{"compound": "zinc-blende GaAs", "space_group": "F-43m", "system": "interstitial Fe, neutral, 2 unpaired electrons", "method": "r2SCAN meta-GGA", "distance from Fe to Ga (the 4 nearest Ga) [Å]": 2.50, "stretching force constant between Fe and Ga (the 4 nearest Ga) [eV/Å²]": 2.7, "distance from Fe to As (the 6 nearest As) [Å]": 2.86, "stretching force constant between Fe and As (the 6 nearest As) [eV/Å²]": 0.9}